Computed values

HSE06 at r2SCAN's lattice predicts that a H interstitial in wurtzite BeO (charge -1, C3v symmetry, local vibrational mode: the highest of 2, 2-fold degenerate) has a harmonic frequency of 2064 cm-1.

RPBE on rescaled r2SCAN geometries gives a free-standing 3.07 nm thick (111) film of CoSi2 [Fm-3m] (30 atomic layers, both faces Si-terminated and cut 0.77 Å above the next Co layer, with 8.2 F atoms/nm² adsorbed in an ordered layer on the top face, 300 K, current along [10-1]) (remark: not checked against measurements) a ballistic conductance per width G/W at -0.2 eV relative to the Fermi level of 30.7 G₀/nm, a ballistic conductance per width G/W at -0.1 eV relative to the Fermi level of 29.9 G₀/nm, a ballistic conductance per width G/W at +0.1 eV relative to the Fermi level of 25.7 G₀/nm and a ballistic conductance per width G/W at +0.2 eV relative to the Fermi level of 23.3 G₀/nm.

HSE predicts that As on O's site in MgO [Fm-3m] (charge +1, 2 unpaired electrons) has an As–Mg interatomic distance (6 closest Mg neighbours) of 2.33 Å and a k_stretch(As–Mg) for the 6 nearest Mg atoms of 9.7 eV/Å².

GGA-PBEsol gives w-Al0.83Sc0.17N:In with In at 8.33% of cation sites (cell and ions relaxed to zero stress, single Al36Sc8In4N48 SQS cell) a longitudinal bulk acoustic wave velocity along the c axis, open circuit of 8.89 km s⁻¹.

GGA-PBEsol predicts that polar orthorhombic Hf0.5Zr0.5O2 (space group 29) with cation-site Sc at 6.25% and compensating O vacancies on 1.56% of the O sublattice (coherently strained (001) film, -2% biaxial, disorder represented by one Hf15Zr15Sc2O63 quasirandom cell, single ferroelectric domain, 1-axis long, 3-axis parallel to the fluorite-referenced polarization) (remark: not checked against measurements) has a C11 of 425 GPa, a C22 of 388 GPa, a C33 of 409 GPa, a C23 of 149 GPa, a C13 of 139 GPa and a C12 of 195 GPa.

r²SCAN gives Si on C's site next to interstitial O in 4H-SiC [P63mc] (4H polytype, charge +2, C1 symmetry, local vibrational mode: the 3rd highest of 5, in a phonon gap) (remark: its lab check passed, but had no case like this) a Δω_harm (¹⁶O → ¹⁸O at the defect O) of -0.9 cm-1 and a ²⁸Si→³⁰Si isotope shift of the harmonic frequency for the defect's Si atom of -4.4 cm-1.

ωB97M-V//ωB97X-D3(BJ) gives gaseous Si(OEt)3 (name: triethoxosilicon) (remark: not checked against measurements) a vertical IE of 7.30 eV, an adiabatic ionisation potential (AIP) of 5.68 eV, a vertical electron affinity EA_v of 0.57 eV, an adiabatic electron affinity (AEA) of 1.59 eV and a vertical detachment energy (VDE) of the anion of 2.43 eV.

harmonic transition-state theory on rev-vdW-DF2 predicts that the reaction Al(N(CH3)2)3* + Ti(N(CH3)2)2Cl2* → Al(N(CH3)2)3Cl* + Ti(N(CH3)2)2Cl* on Al-terminated Al3Ti(110) (remark: this method missed its lab check on barriers; close to its periodic image, so may depend on the cell's size; a much lower path may exist) has a log10 k_fwd (s⁻¹ per site, unit coverages) at 200 °C of -1.5, a log10 k_fwd (s⁻¹ per site, unit coverages) at 300 °C of 1.2, a log10 k_fwd (s⁻¹ per site, unit coverages) at 400 °C of 3.1 and a log10 kb (s⁻¹ per site, unit coverages) at 300 °C of 3.5.